Calculated properties

At the DFT-PBEsol level, In1 Pb3 Zr5 (P63/mcm, hexagonal) (r2SCAN-relaxed structure) shows a Fermi velocity averaged over the Fermi surface of 3.14 ×10⁵ m/s.